First-principles data

* rhombohedral Nb2CoIr3 (space group R-3m, no. 166): SevenNet-0 (machine-learned potential) wavenumber of the lowest-lying optical phonon at the Brillouin zone centre (negative if imaginary) -55.48 1/cm
* tetragonal Fe2Ni3Ag (space group P4/mmm, no. 123): PET-OMat-S (machine-learned potential) wavenumber of the lowest-lying optical phonon at the Brillouin zone centre (negative if imaginary) 83.46 1/cm